{"compound": "Ba2Gd2O5", "space_group": "P4mm", "system": "(110)-oriented surface", "method": "the study of adsorption in HSE06+D4 (starting from r2SCAN's structures)", "E_ads of OH (HSE06+D4) [eV]": 0.01}
{"compound": "Y2Ni2Ag", "space_group": "Cmmm", "system": "(010)-oriented surface", "method": "the study of adsorption in HSE06+D4 (starting from r2SCAN's structures)", "E_ads of OH (HSE06+D4) [eV]": -1.87, "adsorption energy ΔE_Cl calculated with HSE06+D4 [eV]": -2.70, "difference in adsorption energies (Cl minus OH) at the HSE06-D4 level [eV]": -0.83}